First-principles data

CuAu-I ordered InGaAs2 [P-4m2], H migration by the interstitial mechanism, an ordered alloy, path: the lowest for long-range travel along one line, charge +1; DFT (PBEsol) (remark: not checked against measurements); diffusion energy barrier: 0.47 eV
interstitial H in the stack Mo(110)/amorphous SiO₂/Mo(110), with 1.8 additional O/nm², within the electrode, d = 3.8 Å from interface 1, 8.9×10¹³ cm^-2; LAK (remark: one site in one model; includes a wider rearrangement of the stack; only its sign was checked against measurements); electron Schottky barrier shift (positive if the effective work function rises): -0.03 eV
WSi₂ [#139], unsupported (001) film with a thickness of 0.78 nm, made, 6-atomic-layer slab, both surfaces Si-terminated, unrelaxed spacing of 1.29 Å to the subsurface W layer, T = 300 K, transport along [010]; RPBE on rescaled r²SCAN geometries (remark: not checked against measurements); ballistic conductance per width G/W at -0.2 eV relative to the Fermi level: 7.27 G₀/nm; ballistic conductance per width G/W at -0.1 eV relative to the Fermi level: 5.32 G₀/nm; ballistic conductance per width G/W at +0.1 eV relative to the Fermi level: 7.42 G₀/nm; ballistic conductance per width G/W at +0.2 eV relative to the Fermi level: 7.55 G₀/nm
amorphous In-Zn oxide (In:Zn = 1:1), O atom (of a hydroxyl; neighbours In at 2.24 Å (which has 5 O), In at 2.31 Å (5 O), In at 2.52 Å (6 O); H at 0.971 Å; 0.97 Å from the defect) at interstitial H (charge -1; as a hydroxyl; nearest metals In at 2.7 Å, In at 2.7 Å, In at 2.9 Å, In at 3.1 Å and Zn at 3.1 Å); DFT (r2SCAN) (remark: such values missed their lab check; a learned potential made the glass; it may ionize in a larger cell; metals trap two of the electrons, and in HSE06 such forms are almost never as stable as charge +1; includes a lasting rearrangement of the glass); ¹⁷O quadrupolar coupling constant C_Q: -5.78 MHz; electric field gradient asymmetry parameter: 0.62